Computed values

Compound, Symmetry, System, Functional, Remark, ω_max(Γ) [cm^-1]
ZnAu3W2, P4/mmm, -, PET-OMat-S (machine-learned potential), without LO-TO splitting, 152
TaLi3Se2Te2, Cmm2, +0.75% uniaxial deformation along [010], r2SCAN, without LO-TO splitting, 379
CdMgO2, Pmmn, -, PBEsol, without LO-TO splitting, 498
CaGe, Cmcm, -, MACE-MPA-0 (machine-learned potential), without LO-TO splitting, 211
Mn2B2Si, Cmmm, -0.8% biaxial strain in the (001) plane, r2SCAN, without LO-TO splitting, 989
Hg2Cd4S4TeSe, P1, -, MACE-MPA-0 (machine-learned potential), without LO-TO splitting, 252
Ni2LaMgP2, P-3m1, -, r2SCAN, without LO-TO splitting, 311
LuNaS2, R-3m, "(0001)-plane biaxial strain: +3%, cell clamped out of plane", r2SCAN, without LO-TO splitting, 272
AuNiY2C, P4/mmm, -, MACE-MPA-0 (machine-learned potential), without LO-TO splitting, 765
ZnCa2F6, P-3m1, -, PET-MAD-S 1.6 (machine-learned potential), without LO-TO splitting, 520
B19 IrW, -, -2.25% isotropic strain within the (010) plane, HSE06, without LO-TO splitting, 214
InPd2Mn, Fm-3m, +1.5% isotropic strain within the (001) plane, HSE06, without LO-TO splitting, 185
Al2S3, Imm2, -, r2SCAN, without LO-TO splitting, 511
Rb2VMnF6, Fm-3m, -, SevenNet-0 (machine-learned potential), without LO-TO splitting, 408
KHg2InSe4, I222, -, r2SCAN+D3(BJ)-ATM, without LO-TO splitting, 241
La2PtNiN, P4/mmm, -, r2SCAN, without LO-TO splitting, 668
CoW, Pmma, +0.75% isotropic strain within the (001) plane, r2SCAN, without LO-TO splitting, 267
InGa3Ba, I4mm, with the lattice vectors of BaGa3Al, r2SCAN, without LO-TO splitting, 195
Zn3Pt2Sc, P6/mmm, +1% isotropic strain within the (0001) plane, PBEsol, without LO-TO splitting, 286
Ta2WNb2, I4mm, -, PET-OMat-S (machine-learned potential), without LO-TO splitting, 206
TaNa3Se2Po2, Fmm2, -, PET-MAD-S 1.6 (machine-learned potential), without LO-TO splitting, 288
GaAlIn4P2As4, Cm, "(001)-plane biaxial strain: +1.5%, cell clamped out of plane", r2SCAN, without LO-TO splitting, 342
NiCu2SiO4, P2/m, -1.6% uniaxial deformation along [001], MACE-MPA-0 (machine-learned potential), without LO-TO splitting, 743
VLiCsKTe4, I-4, -, PET-MAD-S 1.6+D3(BJ) (machine-learned potential), without LO-TO splitting, 325
ZnMgTe2, P-4m2, -, HSE06, without LO-TO splitting, 300
Bi4SnS7, P-3m1, -, rVV10, without LO-TO splitting, 249
NaK3Se4O10, Pm, -, PBEsol, without LO-TO splitting, 862
L12 Al3Zr, Pm-3m, -, r2SCAN, without LO-TO splitting, 334
Mg3ZnS3Se, R3m, +0.5% isotropic strain within the (11-20) plane, PBEsol, without LO-TO splitting, 387
Ga2Mg3O6, R3m, -, MACE-MPA-0 (machine-learned potential), without LO-TO splitting, 615
MnZrCa2O6, Fm-3m, with the lattice vectors of Sr2ZrMnO6, PET-OMat-S (machine-learned potential), without LO-TO splitting, 783
ZrY2P3, I4/mmm, -1% isotropic strain within the (001) plane, r2SCAN, without LO-TO splitting, 331